Simulation summary

compound  system  functional  remark  E(+1/0) − E$_{V}$, with E$_{V}$ of InP [eV]  E(0/-1) − E$_{V}$, with E$_{V}$ of InP [eV]
P vacancy near the interface between HfO$_{2}$ and In-terminated InP(001)  2.0 Å into the InP from interface 2, the lower cation-terminated (001) face of InP against HfO2, at a site bonded to 4 In  TASK  one site in one model; includes a wider rearrangement of the stack; the same calculation in HSE06 missed its lab check  0.96  1.15